Calculated properties

Calculations on cubic barium plutonate with r²SCAN yield a first-stage gravimetric Mg uptake capacity of 1.4 %.
With r²SCAN, we obtain for Ge₅La₈S (I-4) a first-stage gravimetric Mg uptake capacity of 1.1 %.